* the aqueous reaction SiH2F(SiH3) + H2O → SiH2F(OH) + SiH4, undissociated molecules at 1 mol/L in pure water, no explicit solvent: r²SCAN-D4/SMD//B3LYP-D4 (remark: checked against only a few measurements) ΔG_rxn at 25 °C -114.8 kJ mol⁻¹
* the aqueous reaction H3PO4 + Sc(OH)2(OScF(OH)(H2O))(H2O) → ScF(OH)(OP(O)(OH)2)(H2O) + Sc(OH)3(H2O), undissociated molecules at 1 mol/L in pure water, no explicit solvent: LC-ωPBE-D3(BJ)/SMD//B3LYP-D4 (remark: checked against only a few measurements) ΔG_rxn at 25 °C -14.9 kJ mol⁻¹
* the aqueous reaction CH3COOH + Si(CH3)3(OSiH3) → Si(CH3)3(OC(O)(CH3)) + SiH3(OH), undissociated molecules at 1 mol/L in pure water, no explicit solvent: ωB97M-V/C-PCM//B3LYP-D4 (remark: checked against only a few measurements) ΔG_rxn at 25 °C 20.9 kJ mol⁻¹
* the aqueous reaction S(O)2(OH)(OOH) + Si(OH)2(GeH3)2 → H2SO4 + Si(OH)2(GeH3)(OGeH3), undissociated molecules at 1 mol/L in pure water, no explicit solvent: ωB97M-V/SMD//B3LYP-D4 (remark: checked against only a few measurements) ΔG_rxn at 25 °C -492.3 kJ mol⁻¹, electronic reaction energy ΔE -496.8 kJ mol⁻¹
* reaction of H2O2 with InCl2(NH2)(H2O) in water to give InCl2(ONH2)(H2O) and H2O, undissociated solutes at 1 mol L⁻¹ in pure water, no explicit solvent molecules: PBE0-D3(BJ)/SMD//B3LYP-D4 (remark: checked against only a few measurements) ΔG_rxn at 25 °C -70.2 kJ mol⁻¹
* reaction of SiF2(NH2)(NHSiH3) with H2O in water to give SiH3(NH2) and SiF2(OH)(NH2), undissociated solutes at 1 mol L⁻¹ in pure water, no explicit solvent molecules: r²SCAN-D4/SMD//B3LYP-D4 (remark: checked against only a few measurements) ΔG_rxn at 25 °C -35.5 kJ mol⁻¹
* the aqueous reaction HCl + Hf(OH)3(NHHf(OH)3) → Hf(OH)3(NH2) + HfCl(OH)3, undissociated molecules at 1 mol/L in pure water, no explicit solvent: PBE0-D3(BJ)/SMD//B3LYP-D4 (remark: checked against only a few measurements) ΔG_rxn at 25 °C -99.9 kJ mol⁻¹
* aqueous reaction C2H10O3Si3 (SMILES C[Si]1(C)O[SiH2]O[SiH2]O1) + HF → SiF(CH3)2(OSiH2OSiH2OH), undissociated solutes at 1 mol L⁻¹ in pure water, no explicit solvent molecules: ωB97M-V/SMD//B3LYP-D4 (remark: checked against only a few measurements; the continuum hydrates HF too weakly) ΔG_rxn at 25 °C -23.3 kJ mol⁻¹, electronic reaction energy ΔE -57.2 kJ mol⁻¹
* the aqueous reaction Br2 + InCl2(SbH2)(H2O) → SbH2Br + InBrCl2(H2O), undissociated molecules at 1 mol/L in pure water, no explicit solvent: ωB97M-V/C-PCM//B3LYP-D4 (remark: checked against only a few measurements) ΔG_rxn at 25 °C -205.5 kJ mol⁻¹
* reaction of SiF2(SiH3)2 with H2O in water to give SiF2(OH)(SiH3) and SiH4, undissociated solutes at 1 mol L⁻¹ in pure water, no explicit solvent molecules: ωB97M-V/C-PCM//B3LYP-D4 (remark: checked against only a few measurements) ΔG_rxn at 25 °C -138.4 kJ mol⁻¹
* the aqueous reaction Si(NH2)3(NHSiF3) + H2O → SiF3(NH2) + Si(OH)(NH2)3, undissociated molecules at 1 mol/L in pure water, no explicit solvent: ωB97M-V/SMD//B3LYP-D4 (remark: checked against only a few measurements) ΔG_rxn at 25 °C -38.8 kJ mol⁻¹, electronic reaction energy ΔE -18.6 kJ mol⁻¹
* forward reaction of the aqueous equilibrium HCl + [In(OH)3(NH2)]⁻ ⇌ NH3 + [InCl(OH)3]⁻, undissociated solutes at 1 mol L⁻¹ in pure water, no explicit solvent molecules: ωB97M-V/SMD//B3LYP-D4 (remark: checked against only a few measurements) ΔG_rxn at 25 °C -143.6 kJ mol⁻¹, electronic reaction energy ΔE -152.2 kJ mol⁻¹